Calculated properties

When BL FeBr<sub>3</sub> is calculated with r2SCAN+rVV10, the work of separation is 0.202 J/m², the shear stiffness is 9.99 GPa/nm and the gap between the layers' outermost nuclei is 3.24 Å.
We ran r2SCAN+rVV10 on P4/nmm BiOF(001) on Fd-3m Ge(100) and found that its work of separation is 0.328 J/m², its shortest distance across is 2.02 Å and its interface dipole is -0.623 eV.
We ran r2SCAN+rVV10 on Fm-3m ErSb(100) on P-4m2 InGaAs2(100) [zincblende (110)] (remark: this method failed a lab check: work of separation) and found that its work of separation is 0.588 J/m².
We ran r2SCAN+rVV10 on the SrHBr (001) [P4/nmm]/SrTiO<sub>3</sub> (100) [Pm-3m] interface and found that its work of separation is 0.308 J/m², its shortest distance across is 2.97 Å and its interface dipole is -0.0150 eV.
When the TiSi<sub>2</sub> (001) [Cmcm]/PtCoO<sub>2</sub> (01-12) [R-3m] interface is calculated with r2SCAN+rVV10, the work of separation is 2.68 J/m², the shortest distance across is 1.73 Å and the contact potential is -0.542 eV.
We ran r2SCAN+rVV10 on the MoS<sub>2</sub> (0001) [R3m]/SiS<sub>2</sub> (100) [Ibam] interface and found that its work of separation is 0.155 J/m², its shortest distance across is 3.49 Å and its interface dipole is 0.119 eV.
When the HfO<sub>2</sub> (001) [P4<sub>2</sub>/nmc]/BiGaO<sub>3</sub> (100) [Pcca] interface is calculated with r2SCAN+rVV10, the work of separation is 2.09 J/m², the shortest distance across is 2.16 Å and the interface dipole is 2.20 eV.
We ran r2SCAN+rVV10 on the MoSe<sub>2</sub> (0001) [P6<sub>3</sub>/mmc]/SiO<sub>2</sub> (101) [P4<sub>1</sub>2<sub>1</sub>2] interface and found that its work of separation is 0.345 J/m², its shortest distance across is 2.60 Å and its interface dipole is -1.89 eV.
We ran r2SCAN+rVV10 on the Ca<sub>2</sub>PI (10-11) [R-3m]/CuGaSe<sub>2</sub> (110) [I-42d] interface and found that its work of separation is 0.491 J/m², its shortest distance across is 2.33 Å and its interface dipole is -0.809 eV.
When the HgCdTe<sub>2</sub> (100) [P-4m2] [zincblende (110)]/PbZrO<sub>3</sub> (100) [Pbam] interface is calculated with r2SCAN+rVV10, the work of separation is 0.355 J/m², the shortest distance across is 2.21 Å and the interface dipole is 0.424 eV.
When the ScRh<sub>3</sub> (111) [Pm-3m]/Ru (0001) [P6<sub>3</sub>/mmc] interface is calculated with r2SCAN+rVV10, the work of separation is 5.27 J/m², the shortest distance across is 2.62 Å and the contact potential is -0.777 eV.
We ran r2SCAN+rVV10 on the Sn (110) [I4<sub>1</sub>/amd]/Ru (0001) [P6<sub>3</sub>/mmc] interface, lattice match 2 and found that its work of separation is 2.99 J/m², its shortest distance across is 2.61 Å and its contact potential is -0.611 eV.
We ran r2SCAN+rVV10 on P2/c Lu2WO6(001) on R-3c InF3(10-14) and found that its work of separation is 2.69 J/m², its shortest distance across is 2.03 Å and its interface dipole is -2.83 eV.
We ran r2SCAN+rVV10 on the NdOBr (001) [P4/nmm]/GaAs (100) [F-43m] interface and found that its work of separation is 0.380 J/m², its shortest distance across is 3.05 Å and its interface dipole is -0.361 eV.
We ran r2SCAN+rVV10 on the SrGa<sub>4</sub> (103) [I4/mmm]/NiGe (001) [Pnma] interface and found that its work of separation is 1.74 J/m², its shortest distance across is 2.44 Å and its contact potential is -0.515 eV.
We ran r2SCAN+rVV10 on the CaNb<sub>2</sub>O<sub>4</sub> (011) [Pbcm]/MgSiN<sub>2</sub> (100) [Pna2<sub>1</sub>] interface and found that its work of separation is 2.20 J/m², its shortest distance across is 2.02 Å and its interface dipole is -0.857 eV.
When the LaMg<sub>3</sub> (100) [Fm-3m]/HoAs (100) [Fm-3m] interface is calculated with r2SCAN+rVV10, the work of separation is 1.19 J/m², the shortest distance across is 2.71 Å and the contact potential is -0.825 eV.
When the Lu<sub>2</sub>SiO<sub>5</sub> (10-1) [C2/c]/HfSiO<sub>4</sub> (100) [I4<sub>1</sub>/amd] interface is calculated with r2SCAN+rVV10, the work of separation is 1.11 J/m², the shortest distance across is 2.06 Å and the interface dipole is 0.0359 eV.
When Au (111)/lithiophosphate-type Li<sub>3</sub>PO<sub>4</sub> (110) is calculated with r2SCAN+rVV10 (remark: this method failed a lab check: a work of adhesion's change between two substrates), the work of separation is 0.430 J/m², the work of adhesion (at most twice the metal's surface energy) is 0.432 J/m² and the contact angle is 130 degrees.
When P-6m2 LiPd(10-11) on I-42d CuGaS2(110) is calculated with r2SCAN+rVV10 (remark: this method failed a lab check: work of separation), the work of separation is 1.62 J/m².
We ran r2SCAN+rVV10 on the TbMg (110) [Pm-3m]/CdTe (110) [F-43m] interface (remark: this method failed a lab check: work of separation) and found that its work of separation is 1.56 J/m².
We ran r2SCAN+rVV10 on the SiO<sub>2</sub> (101) [P4<sub>1</sub>2<sub>1</sub>2]/Si (111) [Fd-3m] interface and found that its work of separation is 2.54 J/m², its shortest distance across is 1.65 Å and its interface dipole is 2.44 eV.
When the MgTe<sub>2</sub> (100) [Pa-3]/PbTe (100) [Fm-3m] interface is calculated with r2SCAN+rVV10, the work of separation is 0.335 J/m², the shortest distance across is 3.28 Å and the interface dipole is 0.145 eV.